DFT results

tetragonal Ag2Au4Y (space group I4/mmm), +2% biaxial strain in the (001) plane, other dimensions held / DFT-r2SCAN / electronic density of states near the Fermi level (within about 0.2 eV): 0.467 states/eV per atom / energy difference ΔE with respect to the unstrained lattice: 11.15 meV/atom / average in-plane normal stress (+ tensile, − compressive): 4.481 GPa